DFT results

Compound & Symmetry & Theory & Remark & Lowest optical phonon frequency at Γ (imaginary shown as negative) [cm^-1] \\
\hline
Sr-Au-In compound Sr4AuIn3 & Pmm2, orthorhombic & SevenNet-0 (machine-learned potential) & - & 25.32 \\
hafnium titanium gold antimonide Hf2Ti4AuSb & Pm, monoclinic & PET-OMat-S (machine-learned potential) & - & 85.23 \\
C20H10Br8O4 & P-1 & SevenNet-l3i5+D3(BJ) (machine-learned potential) & doubtful: it relaxed to a cell whose proportions differ from the given one's by over 8% & 14.03 \\
Y-Pt-Sn compound YPtSn & F-43m, cubic & r2SCAN meta-GGA & - & 105.0 \\